[r²SCAN+rVV10//rev-vdW-DF2] reaction Ir(hfac)(CO)2* → Ir(hfac)(CO)* + CO* on Ir(111) precovered with 4.3 C2H5 per nm², 1.61 nm² cell, hfac: hexafluoroacetylacetonate (remark: the same calculation in rev-vdW-DF2 missed its lab check on clean surfaces' barriers; any barrier to entering the layer is left out): ETS relative to the gas-phase reactant = -2.17 eV
[optB88-vdW//rev-vdW-DF2] reaction AlH3(N(CH3)3)* → AlH3* + N(CH3)3* on Mo(110) precovered with 2.3 acac per nm², 1.75 nm² cell, acac: acetylacetonate (remark: the same calculation in rev-vdW-DF2 missed its lab check on clean surfaces' barriers; the layer has a lower arrangement that the search missed; only an estimate, as no saddle converged): ETS relative to the gas-phase reactant = -1.30 eV